Simulation summary

| Compound | System | Theory | Remark | Result |
|---|---|---|---|---|
| clean (110) facet of Mo | reaction C6H17N2Si* + H2O → SiMe2(NMe2)2 + OH* at a full inhibitor layer of bis(dimethylamino)dimethylsilane (bound by SiMe2(NMe2)2 → SiC6H17N2* + ½ H2; 2.0 per nm²), 1.54 nm² supercell | optB88-vdW//r²SCAN+rVV10 | r2SCAN+rVV10 missed its lab check on layers' densities and losses; other bonds change too | ΔE_rxn (separated reactants → adsorbed products) -1.00 eV; net reaction energy with reactants and products at infinite separation 0.03 eV; desorption energy E_des of the gas-phase product 1.03 eV |
| porous organosilicate glass (SiCOH) with two methyl groups to three Si (modelled as Si27C18O45H54) | reaction Si-O + NH3 → Si-NH2 + H-O of one molecule with one Si-O bond, at one 1.63 Å bond picked as typical, with the attacked Si bonded to 4 O, and the leaving O to 2 Si at an angle of 137° to the bond | rev-vdW-DF2 on r²SCAN+rVV10 geometries | the same calculation in r2SCAN+rVV10 missed its lab check on reaction energies; the glass is a bond-switching model | ΔE_rxn (vs. free molecule + empty glass, negative = favourable) 0.40 eV |
| cyclo[C(O)CCHCHCCHCHCH2]_ad → CCHCHCCHCHCH2CO_ad on the (211) surface of Rh | - | optB88-vdW//rev-vdW-DF2 | not checked against measurements | surface reaction energy ΔE, each adsorbate in its own cell -1.05 eV |
| splitting of W(CH3)Cl4* into co-products WCl4* and CH3* on the (110) face of tungsten | - | RPBE//rev-vdW-DF2 | this method puts whole depositions too far uphill | surface reaction energy ΔE, each adsorbate in its own cell -0.45 eV |
| reaction Mo(N(CH3)2)2(NH)* → Mo(N(CH3)2)(NH)* + N(CH3)2* on Mo/N-terminated β-Mo2N(001) | - | RPBE//rev-vdW-DF2 | this method puts whole depositions too far uphill | surface reaction energy ΔE, each adsorbate in its own cell -0.14 eV |
| surface reaction NH3(ads) + F(ads) → NH2(ads) + HF(ads) on Ni-terminated δ-Ni2Si(100) in the b < a < c setting | - | RPBE//rev-vdW-DF2 | not checked against measurements | surface reaction energy ΔE, each adsorbate in its own cell 1.03 eV |
| bare TiN(100) surface | reaction SiMe2(NMe2)2 → C6H17N2Si* + H* (by C-H scission, with the H going to the surface's N; SiMe2(NMe2)2 = bis(dimethylamino)dimethylsilane), 1.16 nm² supercell | RPBE//r²SCAN+rVV10 | not checked against measurements | ΔE_rxn (separated reactants → adsorbed products) 1.86 eV |
| elementary step cyclo[C(CH2CH3)(SiCl3)CHCHCHCH]* → cyclo[C(CH2CH3)(SiCl2)CHCHCHCH]* + Cl* on the Ni/Si-terminated NiSi(111) surface | - | rev-vdW-DF2 | not checked against measurements | surface reaction energy ΔE, each adsorbate in its own cell -1.24 eV |
| SiHCl2* dissociation to SiHCl* + Cl* over the Ru/Si-terminated CsCl-type RuSi(110) slab | - | RPBE//rev-vdW-DF2 | not checked against measurements | surface reaction energy ΔE, each adsorbate in its own cell 0.67 eV |
| amorphous Si3N4 with NH2 and NH surface densities of 4.3 and 4.3 nm⁻² | etch step (*N)3Si(NH2) + HF(g) → (*N)2SiF(NH2) + *NH (HF breaking the Si-N back bond, with a neighbouring group of the surface as the proton's relay), at the silicon atom originally bound to nitrogen at 1.73, 1.73, 1.79 and 1.79 Å, with the 1.79 Å bond being cleaved, 1.16 nm² slab model | HSE06-D3(BJ)//r²SCAN+rVV10 | not checked against measurements; its edge-sharing tetrahedra may be unusually reactive; one patch of a glass that a learned potential made; one site of one small amorphous model; the surface is metastable, as it has a lower form | energy change on forming the product from the separated reactants -1.98 eV |
| step in which adsorbed RhF6 and adsorbed AlH2 react to give adsorbed RhF5 and adsorbed AlH2F on Al/Rh-terminated RhAl(110) | - | optB88-vdW//rev-vdW-DF2 | this method puts whole depositions too far uphill | surface reaction energy ΔE, each adsorbate in its own cell -4.54 eV |
| reaction Al(Me-amd)(CH3)2* → Al(Me-amd)(CH3)* + CH3* on Ru(0001) | Me-amd: N,N'-dimethylacetamidinate | optB88-vdW//rev-vdW-DF2 | this method puts whole depositions too far uphill; a bond is so stretched that an adsorbate may be little more than its pieces | surface reaction energy ΔE, each adsorbate in its own cell -0.54 eV |